DFT results

When Zr₂Cr₃Ir (space group Cmcm) is calculated with DFT-r2SCAN, the ω_p is 2.49 eV, the root-mean-square Fermi velocity is 2.23 ×10⁵ m/s, the ρ·λ is 18.8 ×10⁻¹⁶ Ω m², the minimum unscreened plasma frequency is 2.32 eV, the Drude plasma energy (maximum over directions) is 2.64 eV and the resistivity scaling figure of merit ρλ for the best axis is 15.9 ×10⁻¹⁶ Ω m².
When HfNi4Al (space group F-43m) is calculated with DFT-r2SCAN, the ω_p is 3.21 eV, the root-mean-square Fermi velocity is 3.01 ×10⁵ m/s and the ρ·λ is 15.3 ×10⁻¹⁶ Ω m².
We ran r2SCAN+rVV10 on Y₃Sb₂Se (space group Immm) and found that its ω_p is 3.87 eV, its root-mean-square Fermi velocity is 7.54 ×10⁵ m/s, its ρ·λ is 25.1 ×10⁻¹⁶ Ω m², its minimum unscreened plasma frequency is 3.65 eV, its Drude plasma energy (maximum over directions) is 4.09 eV and its resistivity scaling figure of merit ρλ for the best axis is 23.2 ×10⁻¹⁶ Ω m².
When Hf2AuIn (space group P4/mmm) is calculated with DFT-r2SCAN, the ω_p is 4.79 eV, the root-mean-square Fermi velocity is 5.23 ×10⁵ m/s, the ρ·λ is 11.9 ×10⁻¹⁶ Ω m², the minimum unscreened plasma frequency is 4.13 eV, the Drude plasma energy (maximum over directions) is 5.08 eV and the resistivity scaling figure of merit ρλ for the best axis is 10.1 ×10⁻¹⁶ Ω m².
When Zr₂Pt₄AlSi₃ (space group P-4m2) is calculated with DFT-r2SCAN, the ω_p is 2.59 eV, the root-mean-square Fermi velocity is 3.96 ×10⁵ m/s, the ρ·λ is 33.4 ×10⁻¹⁶ Ω m², the minimum unscreened plasma frequency is 2.56 eV, the Drude plasma energy (maximum over directions) is 2.61 eV and the resistivity scaling figure of merit ρλ for the best axis is 30.7 ×10⁻¹⁶ Ω m².
We ran DFT-r2SCAN on Fe (space group Fd-3m) and found that its ω_p is 5.21 eV, its root-mean-square Fermi velocity is 7.99 ×10⁵ m/s, its ρ·λ is 15.8 ×10⁻¹⁶ Ω m² and its current spin polarization is 78 %. Experimentally, Fe (Im-3m) has a plasma energy of 4.1 eV.
We ran DFT-r2SCAN on Fe₆NiPt₅ (space group Immm) and found that its ω_p is 5.96 eV, its root-mean-square Fermi velocity is 5.39 ×10⁵ m/s, its ρ·λ is 9.27 ×10⁻¹⁶ Ω m², its minimum unscreened plasma frequency is 5.88 eV, its Drude plasma energy (maximum over directions) is 6.03 eV and its resistivity scaling figure of merit ρλ for the best axis is 8.68 ×10⁻¹⁶ Ω m².
When Sr₂InSi₂ (space group P4/mbm) is calculated with DFT-r2SCAN, the ω_p is 3.39 eV, the root-mean-square Fermi velocity is 5.73 ×10⁵ m/s, the ρ·λ is 26.6 ×10⁻¹⁶ Ω m², the minimum unscreened plasma frequency is 2.58 eV, the Drude plasma energy (maximum over directions) is 3.72 eV and the resistivity scaling figure of merit ρλ for the best axis is 25.1 ×10⁻¹⁶ Ω m².
When Ta₃V₃Sb₂ (space group R32) is calculated with DFT-r2SCAN, the ω_p is 1.86 eV, the root-mean-square Fermi velocity is 2.35 ×10⁵ m/s, the ρ·λ is 35.4 ×10⁻¹⁶ Ω m², the minimum unscreened plasma frequency is 1.83 eV, the Drude plasma energy (maximum over directions) is 1.93 eV and the resistivity scaling figure of merit ρλ for the best axis is 32.9 ×10⁻¹⁶ Ω m².
When Ti₅Ni₄Ir (space group P4/mmm) is calculated with DFT-r2SCAN, the ω_p is 3.79 eV, the root-mean-square Fermi velocity is 3.17 ×10⁵ m/s, the ρ·λ is 11.4 ×10⁻¹⁶ Ω m², the minimum unscreened plasma frequency is 1.23 eV, the Drude plasma energy (maximum over directions) is 4.56 eV and the resistivity scaling figure of merit ρλ for the best axis is 7.95 ×10⁻¹⁶ Ω m².
When Ca₂Pd₄InGe₃ (space group P-4m2) is calculated with DFT-r2SCAN, the ω_p is 4.85 eV, the root-mean-square Fermi velocity is 6.12 ×10⁵ m/s, the ρ·λ is 13.2 ×10⁻¹⁶ Ω m², the minimum unscreened plasma frequency is 3.47 eV, the Drude plasma energy (maximum over directions) is 5.41 eV and the resistivity scaling figure of merit ρλ for the best axis is 10.4 ×10⁻¹⁶ Ω m².
When Ni₂ZrTe₃ (space group P2₁/m) is calculated with r2SCAN+rVV10, the ω_p is 2.22 eV, the root-mean-square Fermi velocity is 2.56 ×10⁵ m/s, the ρ·λ is 28.9 ×10⁻¹⁶ Ω m², the minimum unscreened plasma frequency is 1.13 eV, the Drude plasma energy (maximum over directions) is 3.18 eV and the resistivity scaling figure of merit ρλ for the best axis is 14.8 ×10⁻¹⁶ Ω m².
We ran DFT-r2SCAN on Ti3Pd4In (space group Pmma) and found that its ω_p is 2.32 eV, its root-mean-square Fermi velocity is 2.24 ×10⁵ m/s, its ρ·λ is 22.2 ×10⁻¹⁶ Ω m², its minimum unscreened plasma frequency is 2.22 eV, its Drude plasma energy (maximum over directions) is 2.40 eV and its resistivity scaling figure of merit ρλ for the best axis is 20.3 ×10⁻¹⁶ Ω m².
We ran DFT-r2SCAN on Sr₂NiIn₂Sn₄ (space group I4/mmm) and found that its ω_p is 4.64 eV, its root-mean-square Fermi velocity is 6.77 ×10⁵ m/s, its ρ·λ is 16.9 ×10⁻¹⁶ Ω m², its minimum unscreened plasma frequency is 3.71 eV, its Drude plasma energy (maximum over directions) is 5.04 eV and its resistivity scaling figure of merit ρλ for the best axis is 14.5 ×10⁻¹⁶ Ω m².
We ran DFT-r2SCAN on ScHf₂Ti₃N₆ (space group C2/m) and found that its ω_p is 5.69 eV, its root-mean-square Fermi velocity is 5.98 ×10⁵ m/s, its ρ·λ is 9.64 ×10⁻¹⁶ Ω m², its minimum unscreened plasma frequency is 5.14 eV, its Drude plasma energy (maximum over directions) is 6.18 eV and its resistivity scaling figure of merit ρλ for the best axis is 8.55 ×10⁻¹⁶ Ω m².
We ran DFT-r2SCAN on MgIn₄Sn₃ (space group Immm) and found that its ω_p is 7.43 eV, its root-mean-square Fermi velocity is 11.4 ×10⁵ m/s, its ρ·λ is 10.9 ×10⁻¹⁶ Ω m², its minimum unscreened plasma frequency is 6.11 eV, its Drude plasma energy (maximum over directions) is 8.25 eV and its resistivity scaling figure of merit ρλ for the best axis is 8.76 ×10⁻¹⁶ Ω m².
When Ba₂Ca₃Al₅Si₅ (space group P-6m2) is calculated with DFT-r2SCAN, the ω_p is 3.32 eV, the root-mean-square Fermi velocity is 5.18 ×10⁵ m/s, the ρ·λ is 24.6 ×10⁻¹⁶ Ω m², the minimum unscreened plasma frequency is 1.82 eV, the Drude plasma energy (maximum over directions) is 3.85 eV and the resistivity scaling figure of merit ρλ for the best axis is 18.7 ×10⁻¹⁶ Ω m².
When CaPd₂Bi₃ (space group Pmc2₁) is calculated with r2SCAN+rVV10, the ω_p is 2.97 eV, the root-mean-square Fermi velocity is 4.63 ×10⁵ m/s, the ρ·λ is 28.2 ×10⁻¹⁶ Ω m², the minimum unscreened plasma frequency is 2.49 eV, the Drude plasma energy (maximum over directions) is 3.54 eV and the resistivity scaling figure of merit ρλ for the best axis is 20.9 ×10⁻¹⁶ Ω m².
We ran DFT-r2SCAN on Na₃Pt₄Ge₄ (space group I-43m) and found that its ω_p is 3.61 eV, its root-mean-square Fermi velocity is 6.34 ×10⁵ m/s and its ρ·λ is 25.2 ×10⁻¹⁶ Ω m².
When YPdGe₂ (space group R-3m) is calculated with DFT-r2SCAN, the ω_p is 4.34 eV, the root-mean-square Fermi velocity is 6.95 ×10⁵ m/s, the ρ·λ is 19.5 ×10⁻¹⁶ Ω m², the minimum unscreened plasma frequency is 4.25 eV, the Drude plasma energy (maximum over directions) is 4.51 eV and the resistivity scaling figure of merit ρλ for the best axis is 18.9 ×10⁻¹⁶ Ω m².
When Zr2MoSi2 (space group P4/mbm) is calculated with DFT-r2SCAN, the ω_p is 2.48 eV, the root-mean-square Fermi velocity is 3.64 ×10⁵ m/s and the ρ·λ is 31.2 ×10⁻¹⁶ Ω m².
We ran DFT-r2SCAN on LiIrGa2 (space group Fm-3m) and found that its ω_p is 7.59 eV, its root-mean-square Fermi velocity is 9.19 ×10⁵ m/s and its ρ·λ is 8.23 ×10⁻¹⁶ Ω m².
When Sr₂IrZn₂ (space group C2/m) is calculated with DFT-r2SCAN, the ω_p is 3.20 eV, the root-mean-square Fermi velocity is 4.71 ×10⁵ m/s, the ρ·λ is 24.1 ×10⁻¹⁶ Ω m², the minimum unscreened plasma frequency is 2.93 eV, the Drude plasma energy (maximum over directions) is 3.64 eV and the resistivity scaling figure of merit ρλ for the best axis is 19.4 ×10⁻¹⁶ Ω m².
We ran DFT-r2SCAN on Sc₃Mg₂Pd (space group Cmmm) and found that its ω_p is 2.62 eV, its root-mean-square Fermi velocity is 2.89 ×10⁵ m/s, its ρ·λ is 22.1 ×10⁻¹⁶ Ω m², its minimum unscreened plasma frequency is 2.25 eV, its Drude plasma energy (maximum over directions) is 2.97 eV and its resistivity scaling figure of merit ρλ for the best axis is 18.0 ×10⁻¹⁶ Ω m².
We ran DFT-r2SCAN on Ni₅Pt (space group P4/mmm) and found that its ω_p is 6.80 eV, its root-mean-square Fermi velocity is 3.97 ×10⁵ m/s, its ρ·λ is 5.52 ×10⁻¹⁶ Ω m², its minimum unscreened plasma frequency is 6.12 eV, its Drude plasma energy (maximum over directions) is 7.11 eV and its resistivity scaling figure of merit ρλ for the best axis is 4.92 ×10⁻¹⁶ Ω m².
We ran DFT-r2SCAN on Zr₃Ru₄Al (space group R-3m) and found that its ω_p is 4.17 eV, its root-mean-square Fermi velocity is 5.36 ×10⁵ m/s, its ρ·λ is 16.4 ×10⁻¹⁶ Ω m², its minimum unscreened plasma frequency is 4.07 eV, its Drude plasma energy (maximum over directions) is 4.37 eV and its resistivity scaling figure of merit ρλ for the best axis is 14.7 ×10⁻¹⁶ Ω m².
We ran DFT-r2SCAN on Zr₂Ni₄AlSi₃ (space group P-4m2) and found that its ω_p is 4.37 eV, its root-mean-square Fermi velocity is 4.89 ×10⁵ m/s, its ρ·λ is 13.3 ×10⁻¹⁶ Ω m², its minimum unscreened plasma frequency is 3.85 eV, its Drude plasma energy (maximum over directions) is 4.61 eV and its resistivity scaling figure of merit ρλ for the best axis is 11.6 ×10⁻¹⁶ Ω m².
We ran DFT-r2SCAN on Sc₂NiSi (space group P2₁/m) and found that its ω_p is 1.88 eV, its root-mean-square Fermi velocity is 3.65 ×10⁵ m/s, its ρ·λ is 54.8 ×10⁻¹⁶ Ω m², its minimum unscreened plasma frequency is 0.84 eV, its Drude plasma energy (maximum over directions) is 2.79 eV and its resistivity scaling figure of merit ρλ for the best axis is 27.7 ×10⁻¹⁶ Ω m².
When BaCaRh₂In₄ (space group Amm2) is calculated with DFT-r2SCAN, the ω_p is 3.95 eV, the root-mean-square Fermi velocity is 5.60 ×10⁵ m/s, the ρ·λ is 18.6 ×10⁻¹⁶ Ω m², the minimum unscreened plasma frequency is 2.90 eV, the Drude plasma energy (maximum over directions) is 4.63 eV and the resistivity scaling figure of merit ρλ for the best axis is 13.2 ×10⁻¹⁶ Ω m².
We ran DFT-r2SCAN on Ca₂NiPd₄Ge₃ (space group P-4m2) and found that its ω_p is 4.15 eV, its root-mean-square Fermi velocity is 4.47 ×10⁵ m/s, its ρ·λ is 13.3 ×10⁻¹⁶ Ω m², its minimum unscreened plasma frequency is 2.70 eV, its Drude plasma energy (maximum over directions) is 4.71 eV and its resistivity scaling figure of merit ρλ for the best axis is 10.5 ×10⁻¹⁶ Ω m².
When SrY₂Ni₉ (space group R-3m) is calculated with DFT-r2SCAN, the ω_p is 2.84 eV, the root-mean-square Fermi velocity is 2.46 ×10⁵ m/s, the ρ·λ is 16.3 ×10⁻¹⁶ Ω m², the minimum unscreened plasma frequency is 2.39 eV, the Drude plasma energy (maximum over directions) is 3.04 eV and the resistivity scaling figure of merit ρλ for the best axis is 14.8 ×10⁻¹⁶ Ω m².
When Y₂C (space group P-3m1) is calculated with r2SCAN+rVV10, the ω_p is 1.47 eV, the root-mean-square Fermi velocity is 1.78 ×10⁵ m/s, the ρ·λ is 44.1 ×10⁻¹⁶ Ω m², the minimum unscreened plasma frequency is 1.22 eV, the Drude plasma energy (maximum over directions) is 1.58 eV and the resistivity scaling figure of merit ρλ for the best axis is 38.2 ×10⁻¹⁶ Ω m².